{"formula": "SiH₃ on the CH₃-modified NiSi₂(111) slab (silicon termination, initial CH₃ surface density 5.2 per nm²)", "case": "slab cell with a surface area of 1.15 nm²", "xc": "rev-vdW-DF2", "net atoms-in-molecules (AIM) charge of the adsorbate [e]": 0.00, "adsorption-induced work function shift Δφ [eV]": 0.03, "upper end of the adsorbate's harmonic vibrational spectrum [cm^-1]": 2143}
{"formula": "monoclinic HfO₂", "sg": "P2₁/c, no. 14", "case": "pair made of a tungsten substitutional on hafnium and an aluminum substitutional on hafnium, charge -2, spin 3/2, about C1 symmetry, nucleus: O with 3 Hf at 2.14 to 2.27 Å and 1 W at 2.20 Å, 2.2 Å from the atom with the most spin", "xc": "PBEsol on HSE06 geometries", "¹⁷O A_iso [MHz]": -2.00, "uniaxial hyperfine constant b of the oxygen-17 nucleus (A∥ = a + 2b) [MHz]": 1.68, "nuclear quadrupole coupling constant of ¹⁷O [MHz]": -1.22, "net unpaired spin inside the atomic Voronoi polyhedron [electrons]": 0.093}
{"formula": "α-quartz SiO₂(0001) with 9.7 geminal silanols per nm² after 6.3 OH per nm² were exchanged for Cl", "case": "one impact of a neutral 50 eV Ar atom, θi = 0°, b = 1.52 Å from Cl at +0.7 Å and 1.33 Å from O at −2.2 Å relative to the top, T_slab = 0 K", "xc": "r²SCAN molecular dynamics", "remark": "the total energy wasn't well conserved; one trajectory, not a mean", "E_kin of the remaining atoms at the final time step (447 fs) [eV]": 9.77, "potential energy change at the end of the simulation (447 fs) [eV]": 12.19, "energy dissipated by the damping representing the surrounding solid by the end of the 447 fs run [eV]": 29.09}
{"formula": "wurtzite GaN", "sg": "P63mc", "case": "Fe on Ga's site next to a vacancy of Ga, in its lowest form at each charge", "xc": "DFT-r2SCAN", "remark": "the spin is unsure; not checked against measurements", "(−1/0) acceptor level above the valence band [eV]": 1.00, "d(ET − EV)/dp, 0/-1 level [meV/GPa]": -1, "rate of change with pressure of EC − ET for the (0/-1) level [meV/GPa]": 37}
{"formula": "Mo substituting for Ru at the coincidence interface of RuAl(110) with Si-terminated 3C-SiC(111)", "case": "most stable site, one solute atom per 1.64 nm², matched at 13:20 surface cells, rotated by 16.1°, SiC strained by 0.8% and -1.3%", "xc": "DFT-r2SCAN", "remark": "an idealized interface, with no sites tried inside the SiC; the host has moments that may be an artifact", "distance between the molybdenum solute and its closest carbon neighbor [Å]": 2.40, "distance between the molybdenum solute and its closest silicon neighbor [Å]": 2.54, "distance between the molybdenum solute and its closest aluminum neighbor [Å]": 2.64, "distance between the molybdenum solute and its closest ruthenium neighbor [Å]": 2.85, "q_Bader of the Mo solute [e]": -0.30, "Hirshfeld magnetic moment of the molybdenum solute [μ_B]": 0.32}
{"formula": "the gas-phase abstraction Rh(acac)(cod) + CH3 → Rh(cyclo[CH2CH2CHCHCH2CHCHCH])(acac) + CH4", "case": "acac: acetylacetonate, cod: 1,5-cyclooctadiene", "xc": "transition-state theory with Eckart tunneling on ωB97M-V//ωB97X-D3(BJ)", "remark": "not checked against measurements", "log₁₀[k∞(100 °C)/(cm³ molec⁻¹ s⁻¹)]": -17.4, "log₁₀[k∞(200 °C)/(cm³ molec⁻¹ s⁻¹)]": -16.6, "log₁₀[k∞(300 °C)/(cm³ molec⁻¹ s⁻¹)]": -16.0, "log₁₀[k∞(400 °C)/(cm³ molec⁻¹ s⁻¹)]": -15.5}
{"formula": "Ru(Me-amd)(CO) adsorbed on Ru(10-15) precovered with 11.8 O per nm²", "case": "1.35 nm² cell, Me-amd: N,N'-dimethylacetamidinate", "xc": "rev-vdW-DF2", "remark": "this method missed its lab check on clean surfaces; the search may have missed a lower arrangement of the layer; it binds differently on the clean surface", "ΔΔE_ads vs. clean surface (positive = weaker binding) [eV]": 2.44}
{"formula": "BP (F-43m) with S on 1.56% of the P sites (6.7×10²⁰ cm⁻³)", "case": "periodic array of neutral dopants, at the undoped r2SCAN lattice, no spin-orbit coupling", "xc": "TASK on r²SCAN geometries", "remark": "the same calculation in HSE06 missed its lab check", "calculated ΔEg on doping (host-like band edges) [eV]": -0.019}
{"formula": "amorphous indium gallium oxide with an atomic In:Ga ratio of 1:1", "case": "H atom (neighbours Ga at 1.67 Å (which has 3 O), In at 1.84 Å (4 O); nearest O at 2.38 and 2.45 Å) at interstitial H (charge -1; as H on metal; nearest metals Ga at 1.7 Å, In at 1.8 Å, Ga at 2.7 Å, In at 3.1 Å and Ga at 3.3 Å)", "xc": "LAK on r²SCAN geometries", "remark": "such values missed their lab check, which had only other elements; a learned potential made the glass; usually not the lowest form at this charge; includes a lasting rearrangement of the glass", "NQCC C_Q for ²H [MHz]": 0.091, "asymmetry parameter of the nuclear quadrupole interaction": 0.18}
{"formula": "zircon (ZrSiO₄)", "case": "pair made of a fluorine substitutional on oxygen and a fluorine substitutional on oxygen, charge +1, spin 1/2, about C2 symmetry, nucleus: O with 1 Si at 1.63 Å and 2 Zr at 2.16 to 2.24 Å, 2.24 Å from the atom with the most spin, mean of 2 alike", "xc": "DFT-HSE06", "remark": "this charge is never the stable one", "¹⁷O A_iso [MHz]": 1.46, "uniaxial hyperfine constant b of the oxygen-17 nucleus (A∥ = a + 2b) [MHz]": -0.68, "nuclear quadrupole coupling constant of ¹⁷O [MHz]": -3.09, "nuclear quadrupole coupling asymmetry η": 0.53, "net unpaired spin inside the atomic Voronoi polyhedron [electrons]": 0.009, "p contribution to the site's PAW-sphere spin magnetisation [electrons]": -0.001}
{"formula": "surface reaction CCHCCCHCHCC_ads → CHCCCHCHCC_ads + C_ads over Rh(100)", "xc": "harmonic transition-state theory on RPBE//rev-vdW-DF2", "remark": "close to its periodic image, so may depend on the cell's size", "log10 kf(200 °C) in s⁻¹": -0.7, "log10 kf(300 °C) in s⁻¹": 1.6, "log10 kf(400 °C) in s⁻¹": 3.3, "base-10 logarithm of the per-site reverse rate constant in s⁻¹ at 300 °C and unit coverages": -1.7}
{"formula": "reaction SiF₃-Si(OH)₃ + F⁻ (Si-Si cleavage, aqueous, Si cluster model)", "case": "explicit solvation by 3 further H2O, 1 mol dm⁻³ etchant, by an associative mechanism", "xc": "r²SCAN-D4/SMD//B3LYP-D4", "remark": "this method missed its lab check", "ΔG‡(25 °C, largest rise from reactants or any earlier minimum) [kJ/mol]": 105.9, "log10(k_Eyring/s⁻¹) per bond at 25 °C with 1 mol/L etchant": -5.8}
{"formula": "rutile TiO₂", "case": "cobalt substitutional on titanium, charge -1, spin 2, about D2h symmetry, nucleus: Ti with 6 O at 1.90 to 1.99 Å, 2.93 Å from the atom with the most spin, mean of 2 alike", "xc": "DD-PBE0 on HSE06 geometries", "remark": "the ground state is unsure", "net unpaired spin inside the atomic Voronoi polyhedron [electrons]": -0.001}
{"formula": "gaseous WF3", "case": "name: tungsten trifluoride", "xc": "binary-encounter-Bethe (BEB) theory on G0W0 levels//ωB97X-D3(BJ)", "remark": "not checked against measurements; a ground state's spin is unsure", "⟨σ_ion v⟩ for Maxwellian electrons at kT_e = 2 eV [m³/s]": 2.1e-16, "⟨σ_ion v⟩ for Maxwellian electrons at kT_e = 3 eV [m³/s]": 1.5e-15, "⟨σ_ion v⟩ for Maxwellian electrons at kT_e = 5 eV [m³/s]": 9.4e-15, "⟨σ_ion v⟩ for Maxwellian electrons at kT_e = 10 eV [m³/s]": 5e-14}
{"formula": "product complex of the gas-phase protolysis Ta((CH3)3CN)(N(CH3)2)3 + (CH3)2NNH2 → Ta(CH3N(CH3)NH)((CH3)3CN)(N(CH3)2)2 + HN(CH3)2", "case": "singlet spin state", "xc": "r²SCAN-D4//ωB97X-D3(BJ)", "remark": "not checked against measurements", "enthalpy relative to the separated reactants at 298 K [kJ/mol]": -67.9}
{"formula": "aqueous cleavage of the Ge-Ge bond of Ge(OGeH₃)(GeH₃)₂-GeH₃ (a cluster model of germanium under its native oxide) by HF₂⁻", "case": "3 extra explicit H2O, [etchant] = 1 M, direct route, no adduct", "xc": "ωB97M-V/C-PCM//B3LYP-D4", "remark": "this method missed its lab check; ωB97M-V's barriers for Ge and SiGe are far above those from measured etch rates", "ΔG‡(25 °C, largest rise from reactants or any earlier minimum) [kJ/mol]": 138.3, "log10(k_Eyring/s⁻¹) per bond at 25 °C with 1 mol/L etchant": -11.4}